Calculated properties

Calculations on the (101) surface of Li2BaGeO4 [I-42m] with r²SCAN+rVV10 (remark: perhaps lowered by a distortion) yield a surface energy of 0.89 J/m².